Formula; Symmetry; System; Method; Remark; Result
312 MAX phase Ti3SnC2(10-12) slab; -; -; DFT-r2SCAN; -; γ_surf 1.98 J/m²
CuMg3AlTe5(01-16) slab; P3m1; -; r²SCAN+rVV10; may be polar; γ_surf 0.51 J/m²
CsGaS2-mC16; C2/c; -; DFT-r2SCAN; -; electronic contribution to the dielectric constant from r2SCAN 3.45
Rh3Cu; I4/mmm; -; DFT-r2SCAN; -; bulk elastic modulus 249 GPa
CuInZr2S6; P21/m; -; r²SCAN+rVV10; -; bulk elastic modulus 47 GPa
MgTi3Ta2C6(10-1) slab; C2/m; -; DFT-r2SCAN; -; molecular NH3 adsorption energy (DFT, r2SCAN) -0.86 eV
ZnIn2SnN4; Pmn21; -; r²SCAN+rVV10; -; bulk elastic modulus 149 GPa
GaCrO3; C2/c; -; r²SCAN+U; -; "site magnetic moment (max.) 2.44 μB; magnetization 0.00 T; energy gain of the FM state over the most stable alternative spin configuration -6 meV per magnetic atom"
Co2IrPt2(0001) slab; R-3m; slab: large; RPBE; -; E_ads(O) from RPBE 2.42 eV
Sc2ZrPb3B4; P-6m2; -; DFT-r2SCAN; -; "crystal density 8.43 g/cm3; electronic density of states at the Fermi level N(E_F) 0.308 per eV per atom"
Rh2Sn3S3; R-3; -; DFT-HSE06; -; calculated minimum direct energy gap 1.10 eV
Cu6Ge(11-23) slab; R-3m; -; DFT-r2SCAN; -; γ_surf 1.48 J/m²
HgMo2Te4; P-3m1; -; HSE06+D3; -; "calculated minimum direct energy gap 1.26 eV; calculated E_g^SOC 0.80 eV; crystal density 8.96 g/cm3; energy relative to competing phases 28 meV per atom"
SrIrPb2; Cmcm; -; rev-vdW-DF2; -; net spin moment 0.00 μB per atom
Mg2AlO2(BO3); Pbam; -; r²SCAN+rVV10; -; E_form -3.09 eV/atom
Sr5N3; Cmcm; -; r²SCAN+rVV10; -; "shear modulus G 22 GPa; elastic modulus (E) 57 GPa"